Calculated properties

1. HgZn4Te3Se2 (space group P1): r²SCAN+rVV10 atomic volume 26.9 Å3/atom
2. Ta10Ni2Rh3 (space group Pnnm), (201) slab, ISPIN = 1: DFT (r2SCAN) γ_surf 2.86 J m-2
3. GaZr4N4 (space group R3m), (01-15) slab: DFT (r2SCAN) γ_surf 1.76 J m-2
4. TiPt5Hg2 (space group I4/mmm), (001) slab, slab: large: learned potential, on a structure that it relaxed and DFT didn't H adsorption energy from a machine-learned potential (geometry optimized with that potential, not DFT) -0.13 eV
5. RbIr4GaAl2Ge (space group P4/nmm): r²SCAN+rVV10 density 11.16 g/cc, energy relative to competing phases 4 meV per atom, cohesive energy (E_coh) 5.73 eV atom⁻¹, electronic DOS g(E_F) 0.16 per eV per atom
6. FeTi4Sn3O16 (space group Cmmm): r²SCAN+U largest local moment 3.40 Bohr magnetons, μ_0M 0.00 T, energy change from FM to the most stable non-FM ordering -19 meV per magnetic atom
7. Cu11Mg2BeInSn5Te20 (space group I-4), point defect H_i: DFT (r2SCAN) binding energy of a single interstitial H atom -0.98 eV, relaxation volume of one H interstitial 17.0 Å³, net spin moment change of the simulation cell after inserting one hydrogen atom 0.00 Bohr magnetons
8. copper diselenite (CuSe2O5) (space group C2/c), (100) slab: r²SCAN+U+rVV10 ionization energy 6.27 eV